First-principles data

r²SCAN predicts that ZrFeRh₄Zn₂ (P4/mmm, No. 123) has a Zr local moment of -0.10 Bohr magnetons, a Fe local moment of 3.42 Bohr magnetons and a Rh local moment of 0.34 Bohr magnetons.
r²SCAN gives Sr₂PtScO₆ (Fm3̄m, No. 225) a shortest Pt–O bond length of 1.96 angstrom, a shortest Sc–O bond length of 2.04 angstrom and a shortest Sr–O bond length of 2.83 angstrom.
r²SCAN gives MgIn₂Sn₆ (C2/m, No. 12) a magnitude of CQ(In) of 135 MHz and a highest pure quadrupole resonance frequency of indium of 22.5 MHz.
r²SCAN+rVV10 gives La₆Ga₂NF (Fm3̄m, No. 225) a lanthanum 5d density of states at the Fermi energy per eV per lanthanum atom of 0.72, a lanthanum 4f density of states at the Fermi energy per eV per lanthanum atom of 0.13, a gallium 4s density of states at the Fermi energy per eV per gallium atom of 0.014, a gallium 4p density of states at the Fermi energy per eV per gallium atom of 0.18, a nitrogen 2p density of states at the Fermi energy per eV per nitrogen atom of 0.047 and a fluorine 2p density of states at the Fermi energy per eV per fluorine atom of 0.019.
r²SCAN gives Rb3IO5 (Cmcm) a number of electrons in occupied 4p states per Rb atom of 6.0, an occupied Rb 4p band center relative to the valence band maximum of -9.27 eV, a number of electrons in occupied 5p states per I atom of 1.5, an occupied I 5p band center relative to the valence band maximum of -5.42 eV, a number of electrons in occupied 2p states per O atom of 5.1 and an occupied O 2p band center relative to the valence band maximum of -1.96 eV.
r²SCAN+U gives NiAu₂GaO₄ (P3̄m1, No. 164) a density of states at the Fermi level with spin-orbit coupling of 0.36 per eV per atom.
r²SCAN predicts that Pu₃SnH (Pm3̄m, No. 221) has a Pu local moment of 4.80 Bohr magnetons, a Sn local moment of -0.27 Bohr magnetons and a H local moment of 0.14 Bohr magnetons.
r²SCAN gives Sc8MgC5 (C2/m) a bare plasma frequency ωpl of 1.32 eV, a vF,rms of 1.63 ×10⁵ m/s, a bulk resistivity × electron mean free path of 57.6 ×10⁻¹⁶ Ω m², a lowest Drude plasma frequency of 0.78 eV, a maximum plasma energy ħω_p of 1.76 eV and a ρ0λ along the best axis of 37.2 ×10⁻¹⁶ Ω m².